Simulation summary

formula	theory	remark	result
amorphous 50ZrO2·44SiO2·6HfO2	r2SCAN+rVV10	a learned potential made the glass	mass per unit volume 4.248 g/cm3; E 100 GPa; average coordination number of the cations 5.21; avg. bond length 1.956 angstrom; per-atom formation energy -3.33 eV atom⁻¹
amorphous 75.9SiO2-17.1SrO-7Y2O3 (mol%)	r2SCAN with HSE06's shift	a learned potential made the glass	calculated Eg (Tauc) 6.66 eV; real part of the refractive index at 633 nm 1.596
a-Si38C38H24 (1.773 g/cc)	r2SCAN+rVV10	a learned potential made the glass	E 93.6 GPa; avg. bond length 1.901 angstrom; per-atom formation energy 0.147 eV atom⁻¹; hydrostatic pressure P -2.8 GPa
amorphous Al46Ba20Mg19Si15 oxynitride with 16% N	r2SCAN	a learned potential made the glass	static dielectric constant 9.92
amorphous 74.7SnO2-9.9In2O3-8.8WO3-6.6ZnO (mol%)	r2SCAN+rVV10	a learned potential made the glass	mass per unit volume 6.662 g/cm3; E 114 GPa; average coordination number of the cations 5.75; avg. bond length 2.071 angstrom; per-atom formation energy -1.79 eV atom⁻¹
amorphous Ta72Zr23Nb5 oxide	r2SCAN+rVV10	a learned potential made the glass	mass per unit volume 6.881 g/cm3; E 89.6 GPa; average coordination number of the cations 5.83; avg. bond length 2.011 angstrom; per-atom formation energy -3.13 eV atom⁻¹
amorphous Ga30As6Te64	r2SCAN with HSE06's shift	a learned potential made the glass	real part of the refractive index at 1550 nm 3.767
a-La0.6Si0.4O0.73N0.647	r2SCAN+rVV10	a learned potential made the glass	mass per unit volume 5.318 g/cm3; E 94.9 GPa; average coordination number of the cations 5.60; avg. bond length 2.299 angstrom; per-atom formation energy -2.52 eV atom⁻¹
amorphous 76Al2O3·16Lu2O3·8Y2O3	r2SCAN with HSE06's shift	a learned potential made the glass	calculated Eg (Tauc) 5.74 eV; real part of the refractive index at 633 nm 1.743
amorphous 25.8Al2O3-32.7TiO2-28.9HfO2-12.6MgO (mol%)	r2SCAN	a learned potential made the glass	static dielectric constant 15.7
Co74Ta8P18 metallic glass	r2SCAN	a learned potential made the glass	mass per unit volume 9.321 g/cm3; mean coordination number (MCN) 12.2; avg. bond length 2.522 angstrom; per-atom formation energy -0.131 eV atom⁻¹
amorphous 57SnO2-19.2In2O3-13.2Ga2O3-10.6HfO2 (mol%)	r2SCAN	a learned potential made the glass	static dielectric constant 14.0